First-principles data

When NiSn2 intermetallic in Fm-3m is calculated with PBEsol, the elastic Debye temperature is 254.4 K.

When Sr2CuZn in R3m is calculated with rVV10, the elastic Debye temperature is 164.2 K.

We ran r²SCAN on TaNbFe intermetallic in Imma and found that its elastic Debye temperature is 330.4 K.

When MgCd3Zn2S6 in P3m1 is calculated with PBEsol, the elastic Debye temperature is 261.5 K.

When Lu5InWO12 (lutetium indium tungsten oxide) in P1 is calculated with PBEsol, the elastic Debye temperature is 385.8 K.

When LiFeCl4 in I-4 is calculated with PBEsol, the elastic Debye temperature is 123.3 K.

We ran vdW-DF2 on KBeAs (potassium beryllium arsenide) in P-6m2 and found that its elastic Debye temperature is 360.2 K.

We ran PET-OMAD-S (machine-learned potential) on ordered Ga1.5Al0.5NP in Amm2 and found that its elastic Debye temperature is 499.9 K.

When ordered AlP0.5As0.25Sb0.25 in Pmm2 is calculated with PET-OMAD-S+D3(BJ) (machine-learned potential), the elastic Debye temperature is 374.6 K.

We ran LDA on ordered Cd0.75Zn0.25Se in Cm and found that its elastic Debye temperature is 203.6 K.

When Rb2MgGeTe4 in I-42m is calculated with PBEsol, the elastic Debye temperature is 144.4 K.

When CaRuAl2 intermetallic in P4/mmm is calculated with SOGGA11, the elastic Debye temperature is 433.2 K.

We ran PBEsol on NaIrS2 (sodium iridium sulfide) in P-3m1 and found that its elastic Debye temperature is 316.6 K.

We ran HSEsol on W2SnP (tungsten tin phosphide) in P4mm and found that its elastic Debye temperature is 406.8 K.

When CaSnSe2 (calcium tin selenide) in R-3m is calculated with PBEsol, the elastic Debye temperature is 272.5 K.

We ran PBEsol on ZrNbRu in I4mm and found that its elastic Debye temperature is 391.0 K.

When Cs2MgI3Cl in Immm is calculated with PBEsol, the elastic Debye temperature is 113.7 K.

When ordered Ba0.5Sr0.5PbO2 in Cmmm is calculated with PBEsol, the elastic Debye temperature is 295.0 K.

We ran HSEsol on CaCu2SiO4 in I-42m and found that its elastic Debye temperature is 376.4 K.

When HfSnO4 (hafnium tin oxide) in Pmmm is calculated with r²SCAN, the elastic Debye temperature is 517.9 K.

We ran PBEsol on Nb2AlMo intermetallic in P4/mmm and found that its elastic Debye temperature is 388.9 K.

When ordered Nb2In0.5Ga0.5 in C2/m is calculated with r²SCAN, the elastic Debye temperature is 324.9 K.

We ran PET-OMAD-S (machine-learned potential) on β-Y2Si2O7 and found that its elastic Debye temperature is 544.2 K.

When KIrS2 (potassium iridium sulfide) in R3m is calculated with PBEsol+SOC, the elastic Debye temperature is 310.7 K.

When AuInTe4 (gold indium telluride) in C2/m is calculated with HSE06, the elastic Debye temperature is 141.8 K.

We ran PBEsol on K3GaP2O8 in C2/m and found that its elastic Debye temperature is 474.8 K.

We ran HSE06 on ordered Ba0.5Ca0.5PdAl2 in Amm2 and found that its elastic Debye temperature is 313.0 K.

When TiZnIr2 intermetallic in P4/mmm is calculated with PET-OMAD-S (machine-learned potential), the elastic Debye temperature is 305.2 K.

We ran PET-OMat-S (machine-learned potential) on ScNiRh2B2 (scandium nickel rhodium boride) in Cccm and found that its elastic Debye temperature is 538.0 K.

We ran PBEsol on MoRu intermetallic in Pmma and found that its elastic Debye temperature is 418.8 K.

When TaWMo2As4 (tantalum tungsten molybdenum arsenide) in Pmm2 is calculated with PBEsol, the elastic Debye temperature is 419.8 K.

We ran PBEsol on Cd4ZnSTe4 in R3m and found that its elastic Debye temperature is 178.2 K.